r2SCAN with HSE06 band edges run on YSi on top of CdSe (10-10) (remark: this method failed a lab check: a barrier's change between two contacts on one III–V crystal; this method failed a lab check: a barrier's change between two nitrides or other such compounds on Si or Ge) finished: n-type SBH = -0.45 eV, p-type SBH = 1.87 eV
r2SCAN+rVV10 with HSE06 band edges run on TaSi₂ (10-10) contact to CuAlS₂ (101) (remark: this method failed a lab check: a barrier's change between two metals on one substrate) finished: n-type SBH = 1.61 eV, p-type SBH = 1.52 eV